{"formula": "a-InGaZnO₄ cooled at a rate of 3 × 10¹² K/s", "case": "Ga atom (bonded to 4 O; 3.63 Å from the defect) at interstitial H (charge -1; as H on metal; nearest metals Zn at 1.6 Å, In at 1.8 Å, In at 3.4 Å, In at 3.4 Å and Zn at 3.4 Å)", "xc": "LAK on r²SCAN geometries", "remark": "such values missed their lab check; a learned potential made the glass; usually not the lowest form at this charge; includes a lasting rearrangement of the glass", "⁷¹Ga quadrupolar coupling constant C_Q [MHz]": 22.6}